Simulation summary

Formula & Symmetry & Method & Result \\
\hline
YGaCO & R-3m & PBEsol & bulk modulus B$_0$ 157 GPa \\
orthorhombic AlAsIn$_3$P$_3$ & Pmm2, no. 25 & r2SCAN & volume 25.0 Å3/atom \\